Q: What does DFT (PBEsol) give for diffusion of the N vacancy along the Σ13 (510)[001] symmetric tilt grain boundary in rock-salt TiN (remark: not checked against measurements)?
A: The segregation energy referenced to the identical defect in bulk TiN (negative values favor segregation) is -0.06 eV.